Within DFT (PBEsol), Nb3Ru4Ti in I4/mmm (on the lattice of Nb3Ru4Cu) is found to have a density of states within about 0.2 eV of the Fermi level of 1.261 states/eV per atom. Within optB88-vdW, fluorite-type Sn2Pt (-1.5% biaxial strain in the (111) plane) is found to have a density of states within about 0.2 eV of the Fermi level of 0.378 states/eV per atom, a mean Fermi velocity of 8.585 10⁵ m/s, an energy relative to the unstrained cell of 4.207 meV/atom and a mean in-plane stress, positive in tension of -1.745 GPa. In2B3N3P2 in R3m was studied in MS0, where its density of states within about 0.2 eV of the Fermi level equals 0.154 states/eV per atom. Within DFT (r2SCAN), V2HfSiC4 in P3m1 (at 16 GPa) is found to have a density of states within about 0.2 eV of the Fermi level of 0.565 states/eV per atom. Within HISS, cubic Laves phase Co2Sc is found to have a density of states within about 0.2 eV of the Fermi level of 0.447 states/eV per atom, a spin polarisation near the Fermi level of -48.25 % and a largest spin moment on one atom of 1.735 μB. Within DFT (PBEsol), ZrTiFe7 in Cm is found to have a density of states within about 0.2 eV of the Fermi level of 1.034 states/eV per atom, a spin polarisation near the Fermi level of 3.55 % and a largest spin moment on one atom of 2.050 μB. 1T-NbTe2 in P-3m1 (-0.8% uniaxial strain along [11-20]) was studied in DFT (r2SCAN), where its density of states within about 0.2 eV of the Fermi level equals 0.614 states/eV per atom and its mean Fermi velocity equals 4.667 10⁵ m/s. B2 HfNi in Pm-3m was studied in hybrid DFT (HSE06), where its density of states within about 0.2 eV of the Fermi level equals 0.631 states/eV per atom, its mean Fermi velocity equals 6.136 10⁵ m/s, its shear modulus (Hill average) equals 36.60 GPa, its Young's modulus (Hill average) equals 102.0 GPa, its elastic constant C11 equals 199.3 GPa and its elastic constant C12 equals 140.0 GPa.